Crystal  Space group  System  Theory  Vacuum work function [eV]
Ti5N2 (11-1) surface  C2/c, No. 15  -  r²SCAN  3.37
CuBe (210) surface  Pm-3m, No. 221  -  GGA-PBEsol  4.71
Bi3Os3O11  Pn-3  (100) surface  r²SCAN  4.45
CdGe2Se2 (0001) surface  P-3m1, No. 164  -  r²SCAN  4.03